Within r2SCAN+D3(BJ), BaCdB$_2$O$_5$ [C2] (remark: without LO-TO splitting) is found to have a top zone-centre optical mode of 1334 cm⁻¹.
Within HSE, KLiCu$_2$Br$_4$ [I222] (+1% uniaxial strain parallel to [010]) is found to have a minimum optical phonon frequency ω$_{min}$ at the Γ point (imaginary modes negative) of 31.40 cm⁻¹.